We ran GGA-PBEsol on Au2CrO2 (P-3m1, no. 164) (at the lattice parameters of Ag2CrO2) (remark: without LO-TO splitting) and found that its ω_max(Γ) is 570 1/cm.

When AgSeO3 (P2_1/m, no. 11) (ε_biax = +4.5% in the (001) plane) is calculated with MACE-MPA-0 (machine-learned potential) (remark: without LO-TO splitting), the ω_max(Γ) is 818 1/cm.